Simulation summary

The etch step (*N)2SiF2 + HCl(g) → (*N)SiClF2 + *NH (HCl breaking the Si-N back bond; once the site has reacted with 1 HF; the site also has a dative bond to *NH2) on β-Si3N4(0001) (F: 6.0 nm⁻², NH: 6.0 nm⁻²) (1.50 nm² slab model) was studied in r2SCAN+rVV10 (remark: charges from the smooth valence density), where its Bader charge of the reacting N atom at the transition state equals -2.14 e, its Bader charge of the reacting Si atom at the transition state equals 3.16 e, its Bader charge of the reacting Cl atom at the transition state equals -0.50 e and its Bader charge of the reacting H atom at the transition state equals 0.39 e.